## HfSe2(1L)/Al2Se3(1L) stack (polar Al2Se3, α-In2Se3 prototype), 1×1 cell on a 1×1 polar layer, mismatch taken up by the polar layer, as its dipole flips from pointing away from HfSe2 to pointing at it
r2SCAN+rVV10 results
remark: not checked against measurements; rough, as the gap is nearly or fully closed
change in areal energy density: 0.45 meV/Å^2
change in the electric potential rise from the lower to the upper vacuum region: 3.834 V
shift of the HfSe2 valence band maximum relative to that of the polar layer: -1.904 eV
conduction-band offset shift Δ[Ec(HfSe2) − Ec(polar layer)]: -1.789 eV
change in the average electrostatic potential at the HfSe2 atoms relative to that at the polar-layer atoms: 1.886 V